DFT results

## Cs2SnBr5Cl (I4mm)
GGA-PBEsol results
incompressibility: 11 GPa

## NbTa2VC4 (P4/mmm)
MACE-MPA-0 (machine-learned potential) results
incompressibility: 343 GPa

## La4P3Se (Pm-3m)
GGA-PBEsol results
incompressibility: 80 GPa

## VTaNbC3 (I4mm)
MACE-MPA-0 (machine-learned potential) results
incompressibility: 317 GPa

## zinc-blende CuBr
GGA-PBEsol results
incompressibility: 56 GPa
experiment: bulk modulus 38.7 GPa

## Nb2MoB6 (R-3m)
PET-OMAD-S (machine-learned potential) results
incompressibility: 256 GPa

## beta-LiAl (Fd-3m)
optB86b-vdW results
incompressibility: 48 GPa

## LiMgAgSn (F-43m)
LDA results
incompressibility: 66 GPa

## Pb4SeS3 (Pm-3m)
GGA-PBEsol results
incompressibility: 58 GPa

## hexagonal InN, uniaxially strained by +1.2% along [11-20]
GGA-PBEsol results
incompressibility: 133 GPa
experiment: InN (wurtzite, P63mc): bulk modulus 125.5 GPa (fitted with unusually high pressure derivative 12.7, angle-dispersive X-ray diffraction)

## AlBN2 (P3m1), -1.2% (10-10) biaxial strain
GGA-PBEsol results
incompressibility: 266 GPa

## InAl3As4 (R3m)
PET-OMAD-S (machine-learned potential) results
incompressibility: 63 GPa